Calculated properties

When aqueous [Zn(NH3)5]²⁺ (trigonal bipyramidal, singlet) is calculated with B3LYP-D4/C-PCM with 12 explicit outer waters, the average Zn–NH3 bond length is 2.145 Å, the no. of H-bonds donated to outer H₂O is 4 and the number of H-bonds accepted from outer-shell waters is 0.00.

When monoclinic P21/c Hf0.25Zr0.75O2 with 12.5% cation-site Y doping and 3.12% of O sites vacant for charge compensation (cell and ions relaxed to zero stress, single Zr21Hf7Y4O62 SQS cell) is calculated with PBEsol (remark: not checked against measurements), the shortest lattice parameter of the pseudocubic cell is 5.167 Å, the intermediate pseudo-cubic cell parameter is 5.215 Å and the longest pseudocubic lattice constant is 5.317 Å.

We ran r2SCAN-D4//ωB97X-D3(BJ) on O-atom loss on electron ionization of gaseous GeOBr (products: GeBr⁺ + O + 2 e⁻) (remark: not checked against measurements) and found that its 0 K thermochemical threshold energy is 11.72 eV.

When a surface N atom (bonded to H and Si, and to Ti of the adsorbate; donating an H bond to N; 0.1 Å above the adsorbate-free surface's top heavy atom) beside the adsorbed product of the step N-H* + Ti(OiPr)4 → N-Ti(OiPr)3* + iPrOH on β-Si3N4(0001) (6.0 NH2/nm², 6.0 NH/nm²) (adsorbed at a surface density of 0.67 × 10¹⁴ per cm²) is calculated with r2SCAN+rVV10 (remark: the product may have lower forms), the r(N-H) is 1.03 Å, the r(N-Si) is 1.73 Å, the d(N–Ti_ads) is 1.89 Å and the r(H···N) as hydrogen-bond donor is 2.05 Å.

When the gas-phase reaction BiMe2(SMe) → BiMe2 + SMe is calculated with PBE0-D3(BJ) (remark: not checked against measurements), the bond dissociation enthalpy, ΔH_298 is 223.3 kJ mol⁻¹ and the reaction entropy at a temperature of 298 K and a pressure of 1 bar is 162 J/(mol K).

When the reaction O-H* + RuCpEt(CO)2 → O-RuEt(CO)2* + CpH (RuCpEt(CO)2 = dicarbonyl(cyclopentadienyl)(ethyl)ruthenium) on Cu2O(100) with 5.6 bridging OH per nm² (a model of copper's native oxide) (1.43 nm² cell, gas at 10 Pa) is calculated with transition-state theory on HSE06-D3(BJ)//r2SCAN+rVV10 (remark: r2SCAN+rVV10 missed its lab check on sticking probabilities; a higher saddle may lie on the way), the log10(net TOF / s⁻¹) at 150 °C, without competing reactions is -10.6, the log10(net TOF / s⁻¹) at 250 °C, without competing reactions is -8.9, the log10(net TOF / s⁻¹) at 350 °C, without competing reactions is -7.7 and the log10(net TOF / s⁻¹) at 450 °C, without competing reactions is -6.9.

We ran B2GP-PLYP-D3(BJ)//ωB97X-D3(BJ) on the gas-phase dissociation AlMe2Br → AlMe2 + Br (remark: not checked against measurements) and found that its bond dissociation energy D_0 is 4.54 eV.

When a pair of neutral S and Ga atoms in vacuum (lowest-energy electronic solution found, head-on encounter, energy as ECM) is calculated with scalar-relativistic CCSD(T) (remark: not checked against measurements), the internuclear separation at closest approach for E = 1000 eV is 0.4953 Å and the internuclear separation at closest approach for E = 3000 eV is 0.3284 Å.

We ran HSE06 on r2SCAN geometries on an O atom (bonded to 1 Ga and 2 Zn; 3.24 Å from the defect) at an O vacancy (charge 0; the missing O was bonded to 1 Ga and 2 Zn; nearest metals Zn at 1.4 Å, Ga at 1.5 Å, Zn at 2.2 Å, Ga at 3.2 Å and Ga at 3.5 Å) in a-GaZnO (Ga:Zn = 1:2) (remark: such values missed their lab check; a learned potential made the glass) and found that its ¹⁷O NMR quadrupolar coupling parameter C_Q is 4.77 MHz.

When an In atom (bonded to 5 O; 3.58 Å from the defect) at an O vacancy (charge +2; the missing O was bonded to 2 In and 2 Zn; nearest metals Zn at 1.9 Å, In at 2.2 Å, In at 2.3 Å, Zn at 2.5 Å and In at 3.6 Å) in amorphous InGaZnO_x (In/Ga/Zn molar ratio 3/1/2) is calculated with r2SCAN (remark: not checked against measurements; a learned potential made the glass; without the cell's charged background, about 0.2 eV higher per unit of positive charge; with the core hole its sign may differ), the initial-state contribution to the In 1s binding energy shift from the average over In atoms in the defect-free film is 0.14 eV and the defect-induced initial-state shift in the In 1s binding energy of the same atom is 0.20 eV.

We ran r2SCAN+rVV10 on rev-vdW-DF2 geometries on an ordered monolayer of the carboxylic acid C19H38O2 (R-COOH → RCOO* + ½ H2, R = octadecyl) on bare W(110) (remark: this kind of calculation missed its lab check; at one density or more, a carboxylate has bent over, and binds through its carbon too) and found that its grafting density giving the lowest per-molecule energy (of 3.54, 4.04 and 4.72) is 3.54 molecules/nm².

We ran rev-vdW-DF2 on the formation of CH3NC* and H* from adsorbed CH3NCH on (010)-oriented ScSi with Sc/Si surface termination (Miller indices for c < a < b) (remark: not checked against measurements) and found that its surface reaction energy ΔE, each adsorbate in its own cell is -0.01 eV.

When the mean line of the regular Ta atoms inside the electrode in a stack of amorphous SiO2 between TaN(001) electrodes with 4.0 more O per nm² is calculated with PBEsol on r2SCAN geometries (remark: one small model of the interface), the σ(ΔEB) over atoms for Ta 4f (initial state) is 0.19 eV.

We ran HSE06 on r2SCAN geometries (VASP) on O on P's site at the intrinsic stacking fault on (111) in GaP (gallium phosphide) (F-43m, No. 216) (net charge +1, measured from its energy in the bulk on whichever side of the polar fault is lower in energy) (remark: not checked against measurements; uncertain by about 0.005 eV from the potential step across the fault) and found that its segregation energy E_seg (negative if favourable) in locally hexagonal stacking, 0.4 Å from the fault centre on the anion-face side is -0.017 eV and its segregation energy in a hexagonally stacked layer 2.8 Å from the fault centre towards the cation face is -0.029 eV.

We ran ωB97M-V//ωB97X-D3(BJ) on the gas-phase ion-pair formation e⁻ + GeCl3(NHMe) → GeCl2(NHMe)⁺ + Cl⁻ + e⁻ (remark: not checked against measurements) and found that its 0 K thermochemical threshold energy is 7.73 eV.

When fluorine interstitial in the subsurface region of NiSi2(111) (Si-terminated) (2.0 × 10¹⁴ F atoms/cm², most stable position down to a depth of 2.58 Å) is calculated with rev-vdW-DF2, the maximum relaxation distance of any host atom is 0.17 Å and the host strain energy E_strain is 0.34 eV.

When an O atom (neighbours In at 2.12 Å (which has 4 O), In at 2.21 Å (6 O), In at 2.26 Å (5 O), In at 2.27 Å (6 O); 2.7 Å from the defect) at an O vacancy holding one H (charge 0; as H on metal; the missing O was bonded to 3 In; nearest metals In at 2.0 Å, In at 2.1 Å, In at 2.1 Å, Ga at 3.5 Å and In at 3.8 Å) in amorphous In-Ga-Zn oxide (In:Ga:Zn = 3:1:1) is calculated with LAK on r2SCAN geometries (remark: a learned potential made the glass; it may ionize in a larger cell; this form is never the stable one in HSE06), the spin-up minus spin-down s-electron count in the atomic PAW sphere is 0.007 electrons and the α minus β p-electron population in the atom's PAW sphere is 0.055 electrons.

When SiHF3(ads) → SiF3(ads) + H(ads) on Si-terminated PtSi(011) (axes b < a < c) is calculated with harmonic transition-state theory on RPBE//rev-vdW-DF2, the log10 of the backward rate constant in site⁻¹ s⁻¹ at 300 °C and unit coverages is -0.5 and the log10 of the reaction probability per gas-surface collision at 300 °C is -7.9.

When subsurface interstitial P under the Ni-terminated δ-Ni2Si(100) surface (axes b < a < c, 1.9 P atoms/nm², most stable site up to 2.15 Å deep) is calculated with rev-vdW-DF2 (remark: this method missed its lab check on pure metals; a host atom moved far off its site), the energy relative to adsorbed P is 0.96 eV.

When a pair of neutral Rb and Ir atoms in vacuum (lowest state found, E(AB) − E(A) − E(B)) is calculated with scalar-relativistic LDA (remark: not checked against measurements; lacks spin-orbit coupling, which matters here), the pair interaction energy at an interatomic distance of 1.8 Å is 1.859 eV, the pair interaction energy at an interatomic distance of 2 Å is -0.907 eV, the pair interaction energy at an interatomic distance of 2.2 Å is -1.971 eV and the pair interaction energy at an interatomic distance of 2.4 Å is -2.417 eV.

We ran r2SCAN+rVV10 on α-cristobalite SiO2(101) with an initial single-silanol density of 4.9 nm⁻², following HCl adsorption at 0.6 nm⁻² (1.63 nm² slab cell) (remark: from a provisional projection) and found that its mean H-O ICOHP for added H bonded to 1 O is -9.12 eV and its average H–O ICOBI of added H atoms coordinated to 1 O is 0.82.

We ran CCSD(T)//ωB97X-D3(BJ) on gaseous SbCl2(SMe) (name: dichloro(methanethiolato)antimony) (remark: not checked against measurements) and found that its first vertical ionization energy is 9.53 eV, its AIE is 9.06 eV, its EA_vert is 0.33 eV, its EA_adiab is 1.66 eV and its VDE of the anion is 2.98 eV.

We ran HSE06 + Boltzmann transport with a constant mean free path on CuSe (copper(II) selenide) (Cmcm, No. 63) (relaxed using the r2SCAN functional, a the shortest axis and c the longest) (remark: the same calculation in r2SCAN missed its lab check; so anisotropic that a polycrystal's value can lie far from the mean) and found that its effective carrier density derived from the magnitude of the averaged Hall coefficient at 295 K is 1.08 ×10²² cm⁻³ and its μH/λ at 295 K (mean free path λ in nm) is 2.37 cm2/V·s.

When a Ga atom (neighbours O at 1.80, 1.85 and 1.90 Å; nearest metal Zn at 2.87 Å; 3.84 Å from the defect) with the most spin in its sphere at an O vacancy holding one H (charge 0; as H on metal; the missing O was bonded to 1 Ga and 3 Zn; nearest metals Ga at 1.6 Å, Zn at 1.8 Å, Zn at 2.2 Å, Zn at 3.7 Å and Zn at 3.8 Å) in InGaZnO4 in a low-density amorphous state at 4.75 g/cm³ is calculated with r2SCAN (remark: not checked against measurements; a learned potential made the glass; this method's Ga and In couplings were 30 to 70% too small in two measured radicals; the isotropic part lacks core polarization; this form is never the stable one in HSE06), the ⁶⁹Ga isotropic HFC constant is 1666 MHz, the smallest-magnitude principal component of the ⁶⁹Ga HFC tensor is 1600 MHz, the intermediate-magnitude ⁶⁹Ga A-tensor principal component is 1607 MHz and the largest-magnitude ⁶⁹Ga A-tensor principal component is 1790 MHz.